{"compound": "Ga-Zn-O in the amorphous phase (Ga:Zn at. ratio 1:2)", "system": "Zn atom (bonded to 4 O at 1.94 to 2.05 Å), quenched structure 7, no defects", "method": "HSE06 on r2SCAN geometries", "remark": "such values missed their lab check; a learned potential made the glass", "⁶⁷Zn C_Q [MHz]": -17.2}